Crystal	Symmetry	Case	Theory	Remark	Work function Φ [eV]
Sn2Ag4La3Ge2	C2/m, #12	(1 1 0) slab, film thickness 19.4 Å	DFT-r2SCAN	-	3.48
In2Si2P3Br3	-	Cd substituting for In in a sheet, 25% Cd	revTPSS	doubtful	5.80
Ru5NbTi4	P4/mmm, #123	(1 1 0) slab, film thickness 4.3 Å	DFT-PBEsol	-	4.46
HgCuAgSiS4	I-4, #82	(1 0 0) slab, film thickness 8.3 Å	DFT (LDA)	-	5.74
Hg2CuBS4	I-4, #82	(1 0 0) slab, film thickness 8.2 Å	HSE12+SOC	doubtful: a missing or small moment may come from starting with too little spin, or none	5.60
Sn2In2Sr3	Immm, #71	(0 1 0) slab, film thickness 9.8 Å	DFT-r2SCAN	-	3.27
PdAu8	I4/mmm	(110) surface, 6.1 Å film	DFT-HSE06	-	4.96
TiWNb2C4	R3m, #160	(11-20) slab, film thickness 7.7 Å	BEEF-vdW	-	4.21
BaAg2	P6/mmm	(11-20) surface, 12.0 Å film	DFT-HSE06	-	2.85
L12 Fe3Ni	Pm-3m	(111) surface, 4.0 Å film	optB86b-vdW	-	5.04
Nb2FeS6	-	Se_S (site 1 of 3) in a sheet, site fraction 1/18	MS-B86bl	doubtful	5.46
WTaSe4	Pmma, #51	atomically thin sheet, 2-layer	MS-B86bl	-	5.28
Ga2PtCa	Cmcm, #63	(0 1 0) slab, film thickness 15.1 Å	DFT-r2SCAN	-	2.79
Ru3B	Cmcm, #63	(1 1 0) slab, film thickness 8.0 Å	DFT-PBEsol	-	4.53
NiCo2Ta	R-3m, #166	(0001) slab, film thickness 18.5 Å	DFT-r2SCAN	-	5.04
SrLaIn	P63/mmc	(10-10) surface, 9.7 Å film	DFT-r2SCAN	-	3.18
PdNb8	Fmmm, #69	(0 0 1) slab, film thickness 20.6 Å	r2SCAN+SOC	-	4.58
GdPdBi	-	(110) film, about 12 Å thick, with Ce for the outermost Gd	DFT-PBEsol	-	3.31
TaZr3S8	R-3m, #166	atomically thin sheet, 3-layer	HSE12	-	5.23
BiSc6Se3	P21/m, #11	(0 1 0) slab, film thickness 7.7 Å	BEEF-vdW	-	3.60
AlZn4Sc5	P4/mmm, #123	(1 0 1) slab, film thickness 9.7 Å	DFT-HSE06	-	3.64
SnLa	-	thin film exposing the (001) face, about 13 Å thick, with barium in place of the outermost lanthanum	DFT-HSE06	-	2.60
MoGeO2	R-3m	(11-20) surface, 8.4 Å film	DFT-PBEsol	-	3.78
scandium nickel borocarbide (ScNi2B2C)	I4/mmm, #139	(1 0 0) slab, film thickness 6.7 Å	DFT-PBEsol	-	4.49
V2Ti	-	thin film exposing the (10-10) face, about 13 Å thick, with zinc in place of the outermost vanadium	HSEsol	-	4.04
NiRhY3	P21/m, #11	(0 1 0) slab, film thickness 7.9 Å	DFT-HSE06	-	2.96
ordered GaTe0.5Se0.25S0.25	-	neutral V_Ga (site 6 of 8) in a sheet, periodic cell with 32 atoms	DFT-HSE06	doubtful	5.35
Pd2RhV2	I4/mmm, #139	(1 1 0) slab, film thickness 7.6 Å	vdW-DF2	-	4.97
Sn2Co4ScGe4	I-42m, #121	(0 0 1) slab, film thickness 8.3 Å	r2SCAN+rVV10	-	4.96
MgSc2Zn	Fm-3m	(110) surface, 9.7 Å film	DFT-r2SCAN	-	3.89
ZrIr	Cmcm	(001) surface, 8.6 Å film	r2SCAN+SOC	-	4.18
Ni3Au2In2	R-3m	(0001) surface, 13.3 Å film	rMS-RPBEl	-	4.37